We ran DFT-PBE on the (11-20) surface of TaNbC in P3m1 (7.8 Å film) and found that its electronic DOS in a window of about ±0.2 eV centered on the Fermi energy is 0.611 states/eV per atom.
When Ag3 In1 in P-3m1, trigonal is calculated with DFT (LDA), the electronic DOS in a window of about ±0.2 eV centered on the Fermi energy is 0.284 states/eV per atom and the ⟨v$_{F}$⟩ is 11.04 10⁵ m/s.
We ran DFT-PBEsol on hcp Cd in P6$_{3}$/mmc, hexagonal and found that its electronic DOS in a window of about ±0.2 eV centered on the Fermi energy is 0.265 states/eV per atom.
When a B20 CrSi(001) slab (film 9.1 angstroms in thickness) is calculated with DFT-r2SCAN (remark: doubtful), the electronic DOS in a window of about ±0.2 eV centered on the Fermi energy is 0.938 states/eV per atom.
We ran DFT (LDA) on LaNiSi2 in Cmcm and found that its electronic DOS in a window of about ±0.2 eV centered on the Fermi energy is 0.443 states/eV per atom.
We ran DFT-PBEsol on C1 Ta1 in P6$_{3}$/mmc, hexagonal and found that its electronic DOS in a window of about ±0.2 eV centered on the Fermi energy is 0.433 states/eV per atom and its ⟨v$_{F}$⟩ is 6.224 10⁵ m/s.
We ran RPBE on CoAg in P-6m2 and found that its electronic DOS in a window of about ±0.2 eV centered on the Fermi energy is 0.918 states/eV per atom, its ⟨v$_{F}$⟩ is 3.620 10⁵ m/s, its spin polarisation in the vicinity of the Fermi level is -68.38 %, its highest spin magnetic moment among all atomic sites is 1.848 μB, its G$_{H}$ is 41.59 GPa and its polycrystalline Young's modulus (Hill) is 111.0 GPa.
We ran DFT-PBE on a Si1 Ti1(010) slab in Cmmm, orthorhombic (film 8.4 angstroms in thickness) and found that its electronic DOS in a window of about ±0.2 eV centered on the Fermi energy is 0.896 states/eV per atom.
We ran DFT-PBE on As2 Cu1 in Pnnm, orthorhombic and found that its electronic DOS in a window of about ±0.2 eV centered on the Fermi energy is 0.432 states/eV per atom.
When a C1 Si2(110) slab in Imma, orthorhombic (film 5.1 angstroms in thickness) is calculated with DFT-PBE, the electronic DOS in a window of about ±0.2 eV centered on the Fermi energy is 0.114 states/eV per atom.
We ran DFT-PBEsol on a (10-11) film of Mg (about 11 Å thick) and found that its electronic DOS in a window of about ±0.2 eV centered on the Fermi energy is 0.437 states/eV per atom.
We ran DFT-PBE on the (110) surface of HfTiSi2 in P21/m (6.0 Å film) and found that its electronic DOS in a window of about ±0.2 eV centered on the Fermi energy is 0.790 states/eV per atom.
When a two-dimensional crystal of Nb1 Se4 Y1 in P2/m, monoclinic (N = 2 layers) is calculated with PBE+D3(BJ) (remark: doubtful), the electronic DOS in a window of about ±0.2 eV centered on the Fermi energy is 0.170 states/eV per atom.
We ran vdW-DF-C09 on a (10-10) film of BaMg2 (about 11 Å thick, with In for the outermost Mg) and found that its electronic DOS in a window of about ±0.2 eV centered on the Fermi energy is 0.845 states/eV per atom.
We ran DFT-PBEsol on a Si4 Ta1 Ti1(110) slab in F222, orthorhombic (film 8.3 angstroms in thickness) and found that its electronic DOS in a window of about ±0.2 eV centered on the Fermi energy is 0.548 states/eV per atom.
We ran WC on a Cu2 Si2 Th1(100) slab in I4/mmm, tetragonal (film 8.2 angstroms in thickness) and found that its electronic DOS in a window of about ±0.2 eV centered on the Fermi energy is 0.495 states/eV per atom.
When ordered TiGa$_{0.5}$Al$_{0.5}$ in Pmmm, orthorhombic is calculated with WC, the electronic DOS in a window of about ±0.2 eV centered on the Fermi energy is 0.840 states/eV per atom.
When Fe2 Mn1 in P-3m1, trigonal is calculated with DFT-PBEsol, the electronic DOS in a window of about ±0.2 eV centered on the Fermi energy is 1.285 states/eV per atom, the ⟨v$_{F}$⟩ is 2.778 10⁵ m/s, the spin polarisation in the vicinity of the Fermi level is 46.30 % and the highest spin magnetic moment among all atomic sites is 1.969 μB.
We ran DFT-r2SCAN on Ta1 W2 in Fmmm, orthorhombic and found that its electronic DOS in a window of about ±0.2 eV centered on the Fermi energy is 0.429 states/eV per atom and its ⟨v$_{F}$⟩ is 7.874 10⁵ m/s.
When Cr1 Si4 W1 in C2/m, monoclinic is calculated with DFT-PBE, the electronic DOS in a window of about ±0.2 eV centered on the Fermi energy is 0.123 states/eV per atom.
When an ordered Hf$_{0.5}$Zr$_{0.5}$N(11-20) slab in P-6m2, hexagonal (film 9.4 angstroms in thickness) is calculated with vdW-DF-C09, the electronic DOS in a window of about ±0.2 eV centered on the Fermi energy is 0.497 states/eV per atom.
We ran PBE+D3(BJ) on Mo1 S4 Sn1 in Cm, monoclinic and found that its electronic DOS in a window of about ±0.2 eV centered on the Fermi energy is 0.336 states/eV per atom.
We ran DFT-PBEsol on Pd1 Pt1 Te4 in C2/m, monoclinic and found that its electronic DOS in a window of about ±0.2 eV centered on the Fermi energy is 0.454 states/eV per atom.
When an Ag1 Al6(11-20) slab in R-3, rhombohedral (film 11.3 angstroms in thickness) is calculated with DFT-PBEsol, the electronic DOS in a window of about ±0.2 eV centered on the Fermi energy is 0.405 states/eV per atom.
We ran DFT-PBE on a (100)-oriented slab of Ge1 Si1 W1 (slab thickness of about 8 Å) and found that its electronic DOS in a window of about ±0.2 eV centered on the Fermi energy is 0.546 states/eV per atom.
When a (110)-oriented slab of Al1 Ni1 (roughly 12 Å in thickness, outermost Al sites occupied by Fe) is calculated with DFT-PBE, the electronic DOS in a window of about ±0.2 eV centered on the Fermi energy is 0.683 states/eV per atom, the spin polarisation in the vicinity of the Fermi level is -42.19 % and the highest spin magnetic moment among all atomic sites is 3.040 μB.
We ran DFT-PBEsol on an ordered Ga$_{0.4}$Al$_{0.6}$(010) slab in Immm, orthorhombic (film 10.3 angstroms in thickness) and found that its electronic DOS in a window of about ±0.2 eV centered on the Fermi energy is 0.452 states/eV per atom.
When a Mo1 Ru1(11-20) slab in P-6m2, hexagonal (film 8.3 angstroms in thickness) is calculated with DFT-PBE, the electronic DOS in a window of about ±0.2 eV centered on the Fermi energy is 1.066 states/eV per atom.
We ran DFT-PBEsol on a C54 TiSi$_{2}$(001) slab in Fddd, orthorhombic (film 6.4 angstroms in thickness) and found that its electronic DOS in a window of about ±0.2 eV centered on the Fermi energy is 0.875 states/eV per atom.
We ran WC on a MnP-type PtSi(001) slab (film 6.0 angstroms in thickness) and found that its electronic DOS in a window of about ±0.2 eV centered on the Fermi energy is 0.531 states/eV per atom.
When a (10-10)-oriented slab of Au1 Pd1 Sn2 (roughly 15 Å in thickness, outermost Sn sites occupied by Bi) is calculated with DFT-r2SCAN (remark: doubtful), the electronic DOS in a window of about ±0.2 eV centered on the Fermi energy is 0.485 states/eV per atom.
We ran DFT-PBEsol on C1 Hf1 N2 Zr2 in P-3m1, trigonal and found that its electronic DOS in a window of about ±0.2 eV centered on the Fermi energy is 0.283 states/eV per atom, its G$_{H}$ is 175.4 GPa, its polycrystalline Young's modulus (Hill) is 428.9 GPa, its single-crystal elastic constant C11 is 485.6 GPa, its single-crystal elastic constant C12 is 133.7 GPa and its single-crystal elastic constant C13 is 159.2 GPa.